Simulation summary

1. amorphous SiO2 with 4.1 OH per nm², reaction O-H* + O-As(NMe2)2* → (O)2As(NMe2)* + HNMe2 (later ligand exchange; following O-H* + As(NMe2)3 → O-As(NMe2)2* + HNMe2; the grafted As is bonded to one O of the surface), 1.45 nm² cell: r²SCAN+rVV10 (remark: one patch of a glass that a learned potential made) length of the newly formed As–O bond in the product 1.88 Å